Computed values

Compound	Theory	Energy from the start [eV]
Si: silicon with 3 Si removed, in charge state −1, structure f5e96e	PBEsol	-0.16
SiO2: α-quartz with 1 C, 1 Na and 1 O added, in charge state +1, structure b69699	r²SCAN	-0.20
HfO2: monoclinic HfO2 with 1 F, 1 La and 1 O added, and 1 Hf removed, in charge state −2, structure 5ab147	PBEsol	0.89
Al2O3: the α-Al2O3(0001) surface with 2 Cl and 2 H added, and 1 O removed, structure 64676c	r²SCAN	-0.13
SiC: 4H-SiC with 1 C, 1 N and 1 O added, and 2 Si removed, structure 06467b	r²SCAN	-0.67